Computed values

crystal & symmetry & system & functional & energy of the cheapest swap of P and Sn [eV] \\
\hline
CsThSnP$_3$ & Cmcm, orthorhombic & elements: P and Sn & r2SCAN meta-GGA & 1.87 \\